Within HSE06, Bi on the Sn site in SnAl₄O₇ (Pmn2₁) (1 in 4) is found to have a computed largest energy gap near the Fermi level of 2.313 eV, a computed gap between the highest occupied and lowest unoccupied levels of 1.477 eV and a net spin magnetisation per cell of 1 μ_B.